Y3ZrN4 (Cmmm, No. 65)
functional: DFT-r2SCAN
mean Bader charge (Y): 1.89 e
mean Bader charge (Zr): 2.17 e
mean Bader charge (N): -1.96 e